Computed values

According to LDA, C38H40Cl6N6O2S2 [P-1] (at 0.5 GPa) (remark: doubtful: the cell isn't fully relaxed) has an average electron effective mass of 0.80 mₑ.
At the GLLB-SC level, PbHg2SeTe2 [Cm] shows an average electron effective mass of 0.20 mₑ.
According to PBEsol, γ-Ba4Ta2O9 [P63/m] (at 12 GPa) (remark: doubtful) has an average electron effective mass of 1.06 mₑ.
According to HLE17, Ba3CaSn2O8 [P-3m1] has an average electron effective mass of 0.53 mₑ.
At the PBEsol level, LaSn2TaO6 [R-3] shows an average electron effective mass of 0.47 mₑ.
At the PBEsol level, CsRbCu2SSe [Amm2] shows an average electron effective mass of 0.37 mₑ.
At the HSE06 level, CaSnO3 [R-3] (-4.5% biaxial strain in the (0001) plane, other dimensions held) shows an average electron effective mass of 0.40 mₑ.
At the r²SCAN level, Ca4SnGeSe6 [C2/m] (remark: doubtful) shows an average electron effective mass of 0.16 mₑ.
At the rVV10 level, C26H8F4N4S2 [P21/c] (at 0.5 GPa) (remark: doubtful: the gap is so narrow that the bands may be inverted) shows an average electron effective mass of 1.69 mₑ.
According to r²SCAN, Cs2AlGaC4O12 [P-1] has an average electron effective mass of 1.35 mₑ.
According to HSE06+D3, CClN [I4mm] has an average electron effective mass of 1.00 mₑ.
At the PBEsol level, LaSH [P-6m2] (at 9 GPa) shows an average electron effective mass of 0.34 mₑ.